BaZnGe (P63/mmc) was studied in HSE06 + spin-orbit coupling, where its undoped Seebeck coefficient (a, 600 K) equals 6 μV/K. Within r²SCAN + spin-orbit coupling, ZrGeTe (P4/nmm) (remark: The undoped crystal's own electrons and holes change the coefficient by 10 μV/K or more up to 10²¹ per cm³ at 300 K, up to 10²¹ at 600 K and up to 10²¹ at 900 K, and the second set's often at heavier doping and lower temperature too. Those values, of which some even have their sign reversed, hang on the overlap, and on giving electrons and holes the same relaxation time. r2SCAN can close a real gap. HSE06 gives these bands no gap) is found to have a undoped Seebeck coefficient (300 K) of 0 μV/K, a undoped Seebeck coefficient (600 K) of -1 μV/K and a undoped Seebeck coefficient (900 K) of 1 μV/K. Within r²SCAN + spin-orbit coupling, Ba3P4 (Fdd2) (remark: The undoped crystal's own electrons and holes change the coefficient by 10 μV/K or more up to 10¹⁸ per cm³ at 600 K and up to 10¹⁹ at 900 K, and the second set's often at heavier doping and lower temperature too. Those values, of which some even have their sign reversed, hang on the gap, and on giving electrons and holes the same relaxation time. r2SCAN usually makes a gap too narrow. HSE06 gives these bands a gap of 1.09 eV) is found to have a undoped Seebeck coefficient (b, 300 K) of 15 μV/K. Ba3Cd2Sb4 (C2/m) was studied in r²SCAN + spin-orbit coupling (remark: The undoped crystal's own electrons and holes change the coefficient by 10 μV/K or more up to 10²⁰ per cm³ at 300 K, up to 10²⁰ at 600 K and up to 10²¹ at 900 K, and the second set's often at heavier doping and lower temperature too. Those values, of which some even have their sign reversed, hang on the overlap, and on giving electrons and holes the same relaxation time. r2SCAN can close a real gap. HSE06 gives these bands no gap), where its undoped Seebeck coefficient (300 K) equals -7 μV/K and its undoped Seebeck coefficient (600 K) equals -8 μV/K.